First-principles data

Ti6VRh5 in Cmmm, (010) surface, 12.9 Å film by PBEsol → WF 4.49 eV
FeTaZr2, slab model of the (110) surface, about 9 Å thick, with cobalt in place of the outermost iron by HSE06 → WF 4.04 eV